Nb7AlB6 (P-1), far pair
functional: r2SCAN
minimum Al–Al separation: 3.897 Å

AlPd11Sn4 (Ama2), far pair
functional: r2SCAN
minimum Al–Al separation: 4.987 Å

Ag13Al2Ga11O26 (P-1), far pair
functional: HSE06
minimum Al–Al separation: 5.165 Å